formula  symmetry  case  theory  remark  tension-positive in-plane direct stress along [1-10] at the highest stress reached [GPa]  in-plane normal stress component orthogonal to [1-10] at the stress maximum (positive if tensile) [GPa]  minimum Ru–Ru distance at maximum stress among atoms that are neighbors in the unstrained crystal [Å]  length of the longest original Ru–Ru bond at the stress maximum [Å]
Ru  #225  under equibiaxial tensile strain in the (111) plane, relaxed along the normal  r²SCAN  run without spin, though a magnetic state lies lower at the highest stress; past the first instability in r2SCAN  44.3  44.3  2.69  3.05